Computed values

At the r²SCAN level, NaCaP (space group P-62m) shows a shear modulus μ of 35 GPa and a modulus of elasticity of 83 GPa. According to r²SCAN, a (11-21)-oriented trigonal SrSi4O9 surface (space group P321) has a surface energy σ of 1.11 J m-2.